DFT results

Formula	Case	Functional	Remark	Result
MoO2F2* + B* → MoO2F* + BF* on Mo(110) predosed to 23.2 B per nm²	1.12 nm² cell	r2SCAN+rVV10//rev-vdW-DF2	the same calculation in rev-vdW-DF2 missed its lab check on clean surfaces' barriers; it binds differently on the clean surface	change in apparent activation energy relative to the clean surface, both measured from the gas phase 3.33 eV
porous organosilicate glass (SiCOH) with two methyl groups to three Si (modelled as Si27C18O45H54)	one Ar atom, at one cell's lowest site, centred 2.88 Å from the nearest atom of the undisturbed glass, closest contact Ar to H 3.01 Å	rev-vdW-DF2 on r2SCAN+rVV10 geometries	not checked against measurements; the glass is a bond-switching model	incorporation energy relative to the isolated gas species (negative if bound) -0.20 eV
V_O near the interfaces of a HfO2/SiO2 bilayer on Si(001)	2.2 Å into the amorphous SiO2 from interface 4, the lower (001) face of Si against SiO2, at a site bonded to 2 Si	TASK	one site in one model; one charge is only metastable; a nearby site is lower; a lower state of another sort isn't counted; the same calculation in HSE06 missed its lab check	thermodynamic transition level ε(+2/+1) relative to the Si valence band maximum -0.82 eV
a free-standing (010) film of 7 cation layers cut from monoclinic (P21/c) HfO2	bare	HSE06 on r2SCAN+rVV10 geometries	not checked against measurements; the k-mesh can miss a band edge	mean electron affinity χ of the two faces, referenced to the bulk conduction band minimum 3.36 eV
Si–O cleavage reaction Si(OH)3–OTi(OH)3 + F⁻ in water (titanium silicate cluster model)	3 further explicit waters, etchant at 1 mol/L, associative path	PBE0-D3(BJ)/SMD//B3LYP-D4	this method missed its lab check; the change with temperature is unreliable; the metal has fewer neighbors than in many solids, so may react far more easily than its film; the metal may hold too few waters; forms with a further bridge, which can be much lower, were left out	log10 of the Eyring rate constant per bond (s⁻¹) at 80 °C and 1 M etchant 4.6
amorphous InGaZnO4 (cooled at 3 K/ps)	O atom (bonded to 2 Ga and 1 Zn; 2.96 Å from the defect) at interstitial H (charge -1; as H on metal; nearest metals Zn at 1.6 Å, In at 1.8 Å, In at 3.4 Å, In at 3.4 Å and Zn at 3.4 Å)	r2SCAN meta-GGA	such values missed their lab check; a learned potential made the glass; usually not the lowest form at this charge; includes a lasting rearrangement of the glass	¹⁷O quadrupolar coupling constant C_Q -3.50 MHz; quadrupolar asymmetry parameter ηQ 0.36
SiOCH, modeled as methylated amorphous SiO2 with 2.8 Si-CH3 and 1.4 OH per nm²	pentakis(dimethylamido)tantalum adsorbed, 1.45 nm² cell, gas at 10 Pa	transition-state theory on rev-vdW-DF2//r2SCAN+rVV10	not checked against measurements; one patch of a glass that a learned potential made; the slab may have a lower form	log10(θ) at adsorption-desorption equilibrium for the intact molecule, 250 °C, reactions ignored -8.3
HexSH adsorbed on hydroxylated monoclinic ZrO2(-111), with 4.5 bridging OH per nm²	coverage 0.75 per nm², reacted: split into C6H13S (on Zr) and H (on O), 1 S-H bond opened	ωB97M-V//r2SCAN+rVV10	not checked against measurements; other products may be lower	reactive adsorption energy relative to the gas-phase molecule (negative = exothermic) -1.31 eV